First-principles data

r2SCAN with HSE06 band edges predicts that Mn substituting for B (MnB) in zinc-blende boron monophosphide (with the pure elements as reservoirs) (remark: not checked against measurements) has a formation energy (EF = Eg/2) of 3.02 eV and an equilibrium charge state for a mid-gap Fermi level of 0.00 e.
DD-PBE0 on HSE06 geometries gives the Li-O pair (LiAl–ON) in wurtzite aluminium nitride in P6_3mc (charge +1, spin 1, about Cs symmetry, nucleus: N with 3 Al at 1.89 to 1.92 Å and 1 Li at 2.17 Å, with the most spin, mean of 2 alike) an isotropic hyperfine parameter A_iso of ¹⁴N of 9.41 MHz, a ¹⁴N anisotropic hyperfine constant b (A∥ = a + 2b) of 17.2 MHz, a ¹⁴N nuclear quadrupole coupling constant of 5.59 MHz and a Voronoi spin population of the atom of 0.737 electrons.
HSE06 on r2SCAN geometries predicts that the P-4m2 phase of GaAlAs2 in which magnesium substitutes for 12.5% of the gallium atoms (1.4×10²¹ dopants per cm³) (ordered alloy, periodic array of neutral dopants, at the undoped r2SCAN lattice, no spin-orbit coupling) (remark: not checked against measurements) has a hole–dopant scattering potential (rms matrix element × cell volume) for states 0.78 Å⁻¹ apart and 0.23 eV from the band edge of 51 eV Å³.
harmonic transition-state theory on optB88-vdW//rev-vdW-DF2 predicts that the dissociation step *Al(CH3)3 → *Al(CH3)2 + *CH3 on F/Ru(0001) with 11.8 F atoms per nm² already on the surface (1.02 nm² cell) (remark: the same calculation in rev-vdW-DF2 missed its lab check on clean surfaces' barriers; it may split as it lands; no saddle, as the path falls straight to the products; may be too fast, as any rise to the separated fragments isn't counted) has a log10 of the forward rate constant in s⁻¹ at 200 °C of 13.0, a log10 of the forward rate constant in s⁻¹ at 300 °C of 13.1 and a log10 of the forward rate constant in s⁻¹ at 400 °C of 13.1.
ωB97X-D3(BJ) gives the vapor-phase conversion of SiH(CH2CH3)2(CH3) and Zn(C2H5)2 into SiH(CH2CH3)3 and Zn(C2H5)(CH3) by exchange of ligands a distance between the Si and C atoms of the reacting bond in the first reactant of 1.87 Å, a BO_Mayer(Si–C) of the reacting bond in reactant 1 of 1.13, a q(Si) (Hirshfeld, reactant 1) of 0.35 e, a bond distance d(Zn–C) (reactant 2, reacting bond) of 1.96 Å, a Mayer bond order in reactant 2 of the Zn–C bond involved in the reaction of 0.97 and a zinc partial charge in reactant 2 (Hirshfeld scheme) of 0.48 e.
rev-vdW-DF2 predicts that the reaction 1/2 [ScI3]2(g) + 5/2 SiH3CH3(g) → ScSi(s) + 3/2 SiI2(g) + 5/2 H2(g) + 5/2 CH4(g) (remark: this method missed its lab check, putting depositions too far uphill) has a ΔE_elec of reaction of 2.27 eV, a free energy of reaction, ΔGr, at 200 °C and a partial pressure of 1 bar for each gas of 0.29 eV, a free energy of reaction, ΔGr, at 300 °C and a partial pressure of 1 bar for each gas of -0.10 eV and a free energy of reaction, ΔGr, at 400 °C and a partial pressure of 1 bar for each gas of -0.50 eV.
HSE06 predicts that an interstitial Mo atom (Mo(i)) in clausthalite (lead monoselenide) (remark: this charge state isn't settled) has a d_min(Mo–Se), q = +4 of 2.46 Å, a d_min(Mo–Se), q = +3 of 2.54 Å and a d_min(Mo–Se), q = +2 of 2.59 Å.
r2SCAN+rVV10 on r2SCAN geometries predicts that the recoil ejection of CuI from the surface of initially clean Cu(111) with 6.1 I atoms added per nm² (kick along the outward normal to the group CuI as a whole with ligands that it shared with its neighbours, which has 9 Cu-Cu and 2 I-Cu bonds to the surface and whose Cu lies 2.22 Å below the highest atom, 0.66 nm² cell at 0 K) (remark: the same calculation in r2SCAN missed its lab check on differences between elements' cohesive energies) has an unrelaxed binding energy of CuI (cost of removal as a neutral unit, all atoms fixed) of 5.23 eV.
r2SCAN with a full core hole gives an O atom (neighbours Zn at 1.91 Å (which has 4 O), Zn at 1.96 Å (3 O), Zn at 2.03 Å (4 O), In at 2.16 Å (5 O); 2.51 Å from the defect) at an O vacancy (charge 0; the missing O was bonded to 1 In and 3 Zn; nearest metals Zn at 1.7 Å, Zn at 1.7 Å, Zn at 1.7 Å, In at 2.5 Å and In at 3.4 Å) in amorphous In-Zn oxide (In:Zn = 1:5) (remark: such values missed their lab check; a learned potential made the glass) a change in oxygen K-edge X-ray absorption onset energy from that of the same atom without the defect of -0.41 eV and an O K-edge XAS centroid shift vs. the same atom in the defect-free structure of -0.16 eV.
HSE06 predicts that Sb substituting for Ga (SbGa) in zinc-blende gallium monoarsenide in F-43m (net spin 0 μB at charge +2 and 1 μB at charge +1) (remark: from an extrapolated curve; such barriers missed their lab check, and real ones can be far lower) has a classical thermal barrier for electron capture from the 1D configuration-coordinate model, starting charge state +2 of 0.26 eV.
r2SCAN+rVV10 predicts that Ni4 cluster on Pt(111) (lowest flat-lying form) has a shortest Ni-Ni bond length in the cluster of 2.37 Å, a d_min to surface Pt of 2.44 Å, a qB(cluster) of 1.27 e, a net Hirshfeld spin moment of the cluster of 4.5 Bohr magnetons and a cluster/support interaction energy with the isolated cluster kept at its adsorbed geometry (positive for attraction) of 10.61 eV.
r2SCAN+rVV10//rev-vdW-DF2 gives the dissociation step *Ir(CH2CHCH2)3 → *Ir(CH2CHCH2)2 + *CH2CHCH2 on O/Ir(111) with 7.4 O atoms per nm² already on the surface (1.61 nm² cell) (remark: the same calculation in rev-vdW-DF2 missed its lab check on clean surfaces' barriers; any barrier to entering the layer is left out) a saddle-point energy with respect to the gaseous reactant of -1.43 eV.
DD-r2SCAN gives the O-S pair (OC–SC) in cubic diamond (carbon) (in its lowest form at each charge) a lowest principal value of the force dipole tensor at defect charge q = +1, Fermi level at the top of the valence band (positive when it dilates the crystal) of 18.4 eV, an intermediate principal value of the force dipole tensor (elastic dipole, positive for dilation of the crystal) in the +1 charge state, EF at the valence band top of 31.7 eV and a largest principal elastic dipole component, q = +1, Fermi level referenced to and set at the VBM (positive sign for lattice dilation) of 50.9 eV.
harmonic transition-state theory on RPBE//rev-vdW-DF2 predicts that the surface reaction AlH(CH3)2(ads) → Al(CH3)2(ads) + H(ads) on Al/Ir-terminated IrAl(110) initially covered with PF3 at 2.9 per nm² (1.02 nm² cell) (remark: no saddle, as the path falls straight to the products) has a log10 of the reactive sticking coefficient at 300 °C, neglecting site blocking by the layer of 0.0.
rev-vdW-DF2 with HSE06 band edges predicts that Cu substituting for Zr (CuZr) in zirconium(IV) silicate (ZrSiO4) in I4_1/amd (with the pure elements as reservoirs) (remark: not checked against measurements) has a formation energy (EF = Eg/2) of 10.34 eV and an equilibrium charge state for a mid-gap Fermi level of -2 e.
rev-vdW-DF2//r2SCAN+rVV10 predicts that the reaction C3H8(g) → CH(CH3)2* + H* (dissociative adsorption; CH(CH3)2 goes to the In atom and H to the N atom) at two bonded surface atoms (bare In and bare N) on clean InN(10-10) (1.61 nm² cell) (remark: not checked against measurements) has an adsorption energy before reaction (negative if bound) of -0.37 eV and an energy of reaction, from isolated reactants to product of -1.51 eV.